First-principles data

According to PET-OMat-S (machine-learned potential), Pb₅MgSe₆ [C2/m] (remark: without LO-TO splitting) has a maximum zone-center phonon frequency (no LO-TO splitting) of 166 1/cm.
At the MACE-MPA-0+D3(BJ) (machine-learned potential) level, SrPb₃Ti₄O₁₂ [Amm2] (remark: without LO-TO splitting) shows a maximum zone-center phonon frequency (no LO-TO splitting) of 807 1/cm.
According to MACE-MPA-0 (machine-learned potential), Ca₂Ag₂ZnNi₇ [Pm] (remark: without LO-TO splitting) has a maximum zone-center phonon frequency (no LO-TO splitting) of 250 1/cm.
According to HSE06, YAgPb [P6₃/mmc] (remark: without LO-TO splitting) has a maximum zone-center phonon frequency (no LO-TO splitting) of 177 1/cm.
According to PBEsol, HfRhAgSn [F4̄3m] (remark: without LO-TO splitting) has a maximum zone-center phonon frequency (no LO-TO splitting) of 149 1/cm.
At the PET-OMat-S (machine-learned potential) level, Cd₂Hg₄Se₃Te₃ [P3m1] (remark: without LO-TO splitting) shows a maximum zone-center phonon frequency (no LO-TO splitting) of 166 1/cm.
At the PET-OMat-S+D3(BJ) (machine-learned potential) level, NaAlSe₂ [I4̄2d] (remark: doubtful: it relaxed to a cell whose proportions differ from the given one's by over 8%; without LO-TO splitting) shows a maximum zone-center phonon frequency (no LO-TO splitting) of 384 1/cm.
At the SevenNet-l3i5 (machine-learned potential) level, ZrTiPd₂Si₂ [P4̄m2] (remark: without LO-TO splitting) shows a maximum zone-center phonon frequency (no LO-TO splitting) of 302 1/cm.
At the PET-OMat-S (machine-learned potential) level, Ba₂LiAg₃Sn₄ [P4̄m2] (remark: without LO-TO splitting) shows a maximum zone-center phonon frequency (no LO-TO splitting) of 290 1/cm.
At the PET-OMat-S (machine-learned potential) level, RuAuCu₄ [Pmmm] (remark: without LO-TO splitting) shows a maximum zone-center phonon frequency (no LO-TO splitting) of 230 1/cm.
At the EAM (force field) level, Fe₃CoNi₄ [P4/mmm] (remark: without LO-TO splitting) shows a maximum zone-center phonon frequency (no LO-TO splitting) of 306 1/cm.
At the MACE-MPA-0 (machine-learned potential) level, Zr₂CrRh [Cmmm] (remark: without LO-TO splitting) shows a maximum zone-center phonon frequency (no LO-TO splitting) of 191 1/cm.